First-principles data

Formula	Symmetry	System	Theory	Remark	net magnetic moment μ [μB/atom]	expt.
Co₂NiAl	P4/mmm, #123	uniaxial strain ε = -1% along [110]	PBEsol	-	0.69	-
FePSe	Pmn2₁, #31	-	PBEsol+SOC	-	0.25	-
CoCuAl2	P4/mmm	on the lattice of TiCuAl2	PBEsol	-	0.11	-
LiBa₂TiO₆	Fm3̄m, #225	-	vdW-DF-C09	doubtful: a missing or small moment may come from starting with too little spin, or none	0.00	-
MnIrCoGe	F-43m	-	r²SCAN-L	-	1.25	-
Rb₄RhO₄	C2/m, #12	-	SCAN0	-	0.33	-
Mn₂Pb₃Se₂Te₃	R3m, #160	-	LDA	not the ground state	1.00	-
LuOsH₆	R3̄m, #166	-	PBEsol	-	0.06	-
MnRh₂Al₃	P4/mmm, #123	(001)-plane biaxial strain: +1.5%	revTPSS	-	0.38	-
Ca2CoPt3	C2/m	-	PBEsol	-	0.00	-
Ag₂Rh₃Zn	P4/mmm, #123	-	v2-sregTM	-	0.21	-
CsCl-type NiMn	-	-	mBEEF	-	2.44	-
cubic SrRuO3	Pm-3m	-	SCAN	-	0.40	SrRuO3 (perovskite): saturation moment per atom = 0.32 μB (approximate, ground state)
RhNiCu	P3m1, #156	-	PBEsol	-	0.38	-
Hf2MnRu	Fm-3m	-	r2SCAN	-	0.12	-
TiZrVSe₆	R3, #146	-	r2SCAN	-	0.13	-
ZnCrF6	R-3	-	r²SCAN+rVV10	-	0.25	-
GeCu₂O₄	Fddd, #70	-	LDA	-	0.00	-
L10 IrMn	P4/mmm, #123	uniaxial strain ε = +1.5% along [001]	PBEsol+SOC	-	0.00	-
NaVCl₃	P6₃/mmc, #194	-	WC	not the ground state	0.59	-
Au₃Co₂NiO₆	C2/m, #12	-	GAM	not the ground state; doubtful: the run may have ended in a false, metastable or unconverged electronic or spin state	0.00	-
Pr₂Sn₂O₅S₂	I4/mmm, #139	keeping the Pr₂Ti₂O₅S₂ lattice	HSE06	-	0.36	-
CoMg	Pm3̄m, #221	-	PBEsol	-	0.33	-
MnCu₂SiS₄	Pmn2₁, #31	-	PBEsol	-	0.62	-